{"formula": "clean Al(111)", "case": "Hf atom (bonded to 4 N, and to 2 Al of the surface) of intact adsorbed Hf(NMe2)4, 0.91 nm⁻² coverage", "xc": "PBEsol ΔSCF on r²SCAN+rVV10 geometries", "remark": "its lab check passed, but had no case like this; its calibration, in a metal, may not carry over; less sure for a transition metal in a compound", "EB(Hf 4f7/2) (EF = 0, calibrated to one experimental line) [eV]": 15.54}
{"formula": "gaseous Ga(SiH3)2", "case": "name: bis(silyl)gallium", "xc": "ωB97M-V without VV10//ωB97X-D3(BJ)", "dipole moment [D]": 0.31}
{"formula": "MoOBr₂* → MoOBr* + Br* on the Si-terminated (10-11) surface of hexagonal MoSi₂", "xc": "harmonic transition-state theory on rev-vdW-DF2", "remark": "this method missed its lab check on barriers", "200 °C forward rate constant, log10(k/s⁻¹)": 5.0, "300 °C forward rate constant, log10(k/s⁻¹)": 6.3, "400 °C forward rate constant, log10(k/s⁻¹)": 7.2}
{"formula": "zincblende Al₀.₈₃Sc₀.₁₇N with 33.3% Ga cation substitution", "case": "fully relaxed, single Al₂₄Ga₁₆Sc₈N₄₈ SQS", "xc": "DFT-r2SCAN", "remark": "not checked against measurements", "total energy relative to the wurtzite structure [meV per formula unit]": 57.1}
{"formula": "Σ77 (8-23)[11-2] symmetric tilt grain boundary in diamond-cubic Si", "xc": "DFT-PBEsol", "remark": "not checked against measurements", "W_sep [J m⁻²]": 2.19}
{"formula": "amorphous indium gallium zinc oxide with In:Ga:Zn = 1:1:2", "xc": "DFT-r2SCAN", "remark": "a learned potential made the glass", "population of 2-fold O sites as a share of all O [%]": 0, "population of 3-fold O sites as a share of all O [%]": 43, "population of 4-fold O sites as a share of all O [%]": 57, "population of 5-fold O sites as a share of all O [%]": 0}
{"formula": "bare Ru(0001)", "case": "reaction [C5H6O2]H* + RuCp2 → [C5H6O2]Ru(C5H5)* + CpH (RuCp2 = bis(cyclopentadienyl)ruthenium) at a full inhibitor layer of acetylacetone (enol) (bound by Hacac → C5H7O2* + ½ H2; 2.5 per nm²), less one molecule per cell,, 1.57 nm² cell, gas at 10 Pa", "xc": "transition-state theory on r²SCAN+rVV10", "remark": "not checked against measurements; from a constrained structure, not a true saddle; with estimated vibrations", "base-10 logarithm of the per-site net rate in s⁻¹ at 150 °C, assuming no competing reactions": -1.7, "base-10 logarithm of the per-site net rate in s⁻¹ at 250 °C, assuming no competing reactions": -1.4, "base-10 logarithm of the per-site net rate in s⁻¹ at 350 °C, assuming no competing reactions": -1.2}
{"formula": "amorphous InGaZnO4", "case": "O atom (of a hydroxyl; neighbours Ga at 1.95 Å (which has 4 O), Ga at 1.95 Å (5 O); H at 0.976 Å; 0.98 Å from the defect) at interstitial H (charge -1; as a hydroxyl; nearest metals Ga at 2.4 Å, Ga at 2.5 Å, Zn at 2.8 Å, Ga at 2.9 Å and Ga at 3.1 Å)", "xc": "HSE06 on r²SCAN geometries", "remark": "such values missed their lab check; a learned potential made the glass; metals trap two of the electrons, and in HSE06 such forms are almost never as stable as charge +1", "¹⁷O quadrupole coupling C_Q (eQV_zz/h) [MHz]": 6.73, "EFG asymmetry parameter η": 0.67}